DFT results

At the r²SCAN ΔSCF on r²SCAN+rVV10 geometries level, a surface Zr atom (bonded to 6 O, and to Cl of the adsorbate; 1.4 Å below the adsorbate-free surface's top heavy atom) beside intact adsorbed SiH2Cl2 on pristine (1̄11) facet of m-ZrO₂ (areal coverage of 0.75 per square nanometer) (remark: its lab check passed, but had no case like this; at best metastable, as a reacted form is lower; less sure for a transition metal in a compound) shows a core-level Zr 3d5/2 binding-energy shift (relative to the substrate's own line) of 0.10 eV, an initial-state part of the Zr 3d5/2 shift (relative to the substrate's own line) of 0.08 eV and a final-state (screening) part of the Zr 3d5/2 shift (relative to the substrate's own line) of 0.02 eV.